We ran SevenNet-l3i5 (machine-learned potential) on Sb substituting for Ge in YPdZnGe2 (I-4m2) (1 in 10) and found that its substitution energy is 0.39 eV.
We ran SevenNet-l3i5+D3(BJ) (machine-learned potential) on Se substituting for F in Cs2RbGaF6 (Fm-3m) (1 in 18) and found that its substitution energy is 5.44 eV.
When As on the Hg site (As_Hg) in orthorhombic HgO (1/16 substitution) is calculated with DFT-r2SCAN (remark: doubtful: it includes the strain energy of another functional's geometry), the substitution energy is -0.20 eV.
When Ge substituting for P in Ga2PSb (I-42d) (1 in 10) is calculated with SCAN+rVV10 (remark: doubtful: it includes the strain energy of another functional's geometry), the substitution energy is 1.21 eV.
We ran TM on Ce on the Sr site (Ce_Sr) (4-fold site) in HfSrO₃ (Cmcm, no. 63) (1/8 substitution) (remark: doubtful: it includes the strain energy of another functional's geometry) and found that its substitution energy is 1.20 eV.
When Ge on the Ga site (Ge_Ga) in Ga₂Co₅Fe (I4/mmm, no. 139) (1/8 substitution) is calculated with PET-OMat-S (machine-learned potential), the substitution energy is 0.28 eV.
When Cd on the Ga site (Cd_Ga) in GaS (R-3m, no. 166) (1/14 substitution) is calculated with r²SCAN+D3(BJ), the substitution energy is 1.29 eV.
When Mn on the Cu site (Mn_Cu) in CuPtLa₂Mg₄ (Amm2, no. 38) (1/4 substitution) is calculated with DFT-PBEsol (remark: doubtful), the substitution energy is 1.34 eV.